compound & symmetry & system & method & remark & calculated smallest direct gap [eV] & experiment \\
\hline
GaYN$_{2}$ & Pmc2$_{1}$ & - & LDA & - & 1.327 & - \\
CaPbF4 & P4/mmm & - & HSE06@PBE & - & 6.180 & - \\
zinc-blende GaN & - & - & revTPSS & - & 1.505 & band gap 3.3 eV (zincblende, 0 K, direct) \\
ZrGeO$_{4}$ & R$\bar{3}$m & - & HSE06@PBE & - & 6.285 & - \\
Hf$_{2}$N$_{2}$S & P$\bar{3}$m1 & - & GGA-PBE & - & 1.962 & - \\
ordered CdS$_{0.5}$Se$_{0.5}$ & P$\bar{4}$m2 & +3% biaxial (110) strain at constant perpendicular cell length & HSE06@PBE & - & 1.304 & - \\
1T-SnSe$_{2}$ & P$\bar{3}$m1 & (0001) plane strained biaxially by +2.4% & PBE0 & doubtful: the step to a band edge, which was taken from another method's bands, may not hold here & 1.452 & unstrained SnSe2 (CdI2 type, P-3m1): smallest direct gap 1.62 eV (single crystal, 300 K, forbidden direct transitions, optical absorption edge) \\
BiSrO$_{2}$Br & Cmcm & - & PBE+D3(BJ) & - & 3.493 & - \\
ordered Cs$_{0.5}$Li$_{0.5}$I & P$\bar{3}$m1 & - & GGA-PBEsol & - & 3.220 & - \\
rock-salt NaCl & Fm-3m & - & GGA-PBEsol & - & 4.825 & band gap 8.8 eV (cubic) \\
Ba3Ti2SnO9 & Cmmm & - & r2SCAN+rVV10 & - & 2.760 & - \\
SnSiO4 & P2 & +2% biaxial strain in the (001) plane, other dimensions held & GLLB-SC & - & 5.651 & - \\